Simulation summary

Within DFT (r2SCAN), Rb2PaOs3O12 in C2 is found to have a n(Os 5d) per atom summed over filled states of 5.1, a barycentre of the filled part of the Os 5d band referenced to the Fermi energy of -5.10 eV, a n(O 2p) per atom summed over filled states of 4.8 and a barycentre of the filled part of the O 2p band referenced to the Fermi energy of -4.06 eV.

Within DFT (r2SCAN), Sr2IrPtSn4 in Amm2 is found to have a n(Ir 5d) per atom summed over filled states of 8.3, a barycentre of the filled part of the Ir 5d band referenced to the Fermi energy of -2.56 eV, a n(Pt 5d) per atom summed over filled states of 9.1, a barycentre of the filled part of the Pt 5d band referenced to the Fermi energy of -3.63 eV, a n(Sn 5s) per atom summed over filled states of 1.5 and a barycentre of the filled part of the Sn 5s band referenced to the Fermi energy of -7.48 eV.

Co4Ni7Ir in No. 2 was studied in DFT (r2SCAN), where its n(Co 3d) per atom summed over filled states equals 7.7, its barycentre of the filled part of the Co 3d band referenced to the Fermi energy equals -2.98 eV, its n(Ni 3d) per atom summed over filled states equals 8.8, its barycentre of the filled part of the Ni 3d band referenced to the Fermi energy equals -2.36 eV, its n(Ir 5d) per atom summed over filled states equals 8.1 and its barycentre of the filled part of the Ir 5d band referenced to the Fermi energy equals -3.77 eV.

Within r2SCAN+rVV10, La3AlO in No. 221 is found to have a n(La 5d) per atom summed over filled states of 2.0, a barycentre of the filled part of the La 5d band referenced to the Fermi energy of -1.80 eV, a n(La 4f) per atom summed over filled states of 0.2, a barycentre of the filled part of the La 4f band referenced to the Fermi energy of -2.31 eV, a n(Al 3p) per atom summed over filled states of 2.1 and a barycentre of the filled part of the Al 3p band referenced to the Fermi energy of -1.39 eV.